With HSE06, we obtain for copper zinc germanium sulfide (Cu2ZnGeS4) (space group Ama2) (-3% (001) biaxial strain, out-of-plane dimension fixed) a strong-absorption edge at α = 10 × 10⁴ cm⁻¹ of 3.008 eV, an optical reflectance for 589 nm light of 21.59 %, a real part of the complex refractive index at 589 nm of 2.735, an extinction coefficient at 589 nm of 0.049, a real part of the complex refractive index at 193 nm of 2.716 and an extinction coefficient at 193 nm of 1.312. As measured, unstrained Cu2ZnGeS4 (phase not stated) has a refractive index of 2.65 (at 886 nm, at photon energy 1.4 eV). With HSE06, we obtain for Ga7P2As3Sb2 (space group Cm) (at 0.5 GPa) a strong-absorption edge at α = 10 × 10⁴ cm⁻¹ of 2.435 eV, an optical reflectance for 589 nm light of 34.63 %, a real part of the complex refractive index at 589 nm of 3.845, an extinction coefficient at 589 nm of 0.237, a real part of the complex refractive index at 193 nm of 1.491 and an extinction coefficient at 193 nm of 2.854.